At the OFR2 level, MgRh2NiC [P4/mmm] shows a V/N of 12.3 Å³/atom.